First-principles data

Task: estimate the r2SCAN result for Ca3RhBi3 (Pmn21, No. 31).
Answer: net magnetic moment 0.0 μB/atom

Task: estimate the r²SCAN+rVV10 result for LaSbTe3 (Pnma, No. 62).
Answer: net magnetic moment 0.0 μB/atom

Q: What does r2SCAN give for YRh6H12 (R-3, No. 148)?
A: The net magnetic moment is 0.0 μB/atom.

Q: What does r2SCAN give for Fe5AlGeSi3 (R3m, No. 160)?
A: The net magnetic moment is 0.0 μB/atom.